Calculated properties

transition-state theory on optB88-vdW//r2SCAN+rVV10 predicts that the reaction SiH3(nBu) → SiH2(nBu)* + H* (SiH3(nBu) = butylsilane) on amorphous Al2O3 surface with an OH density of 7.2 nm⁻² (at a gas pressure of 10 Pa, in a 1.11 nm² simulation cell) (remark: r2SCAN+rVV10 missed its lab check on sticking probabilities; includes a surface proton's move; one patch of a glass that a learned potential made; the product can fall back, so it assumes a further step that takes 1 s; the product is barely a minimum; the slab has a lower form; with estimated vibrations) has a log10(net TOF / s⁻¹) at 150 °C, without competing reactions of -16.2, a log10(net TOF / s⁻¹) at 250 °C, without competing reactions of -16.1, a log10(net TOF / s⁻¹) at 350 °C, without competing reactions of -16.0 and a log10(net TOF / s⁻¹) at 450 °C, without competing reactions of -15.9.